First-principles data

Within r2SCAN on r2SCAN+rVV10 geometries, a free-standing (100) film of 8 cation layers cut from tetragonal (P42/nmc) HfO2 (indexed on a 3.6 × 3.6 × 5.2 Å cell, 1×2 cell, bare) (remark: not checked against measurements; it may have no barrier to the lower form; only metastable) is found to have a γ_surf (mean of both faces) of 1.66 J m-2, a relative energy with the bulk monoclinic (P21/c) phase set to zero of 622.2 meV per cation and a magnitude of the vacuum potential step across the slab of 0.47 eV.

Within HSE06 on r2SCAN+rVV10 geometries, a free-standing (-101) film of 8 cation layers cut from monoclinic (P21/c) ZrO2 (with 1 × (O added as a peroxide) on each face per 35 Å² cell) (remark: not checked against measurements) is found to have a γ_surf (mean of both faces, relative to the crystal and free O2 at 0 K) of 1.46 J m-2, an E_rel w.r.t. monoclinic P21/c bulk and O2(g) at 0 K of 402.4 meV per cation, a reaction energy per O added to the bare film as a peroxide from O2 (negative if favourable) of 0.201 eV, a magnitude of the vacuum potential step across the slab of 1.23 eV and a ΔIP vs. bare film (bulk VBM reference, mean of both surfaces) of 1.05 eV.

a freestanding (101)-oriented nonpolar Pbcn Hf0.5Zr0.5O2 thin film with a thickness of 8 cation layers (indices based on a 4.9 × 5.7 × 5.2 Å unit cell, layered Hf/Zr ordering, bare surfaces) was studied in PBEsol on r2SCAN+rVV10 geometries (remark: not checked against measurements; it may have no barrier to the lower form; only metastable), where its γ_surf (mean of both faces) equals 1.47 J m-2, its relative energy with the bulk monoclinic (P21/c) phase set to zero equals 614.0 meV per cation and its magnitude of the vacuum potential step across the slab equals 0.85 eV.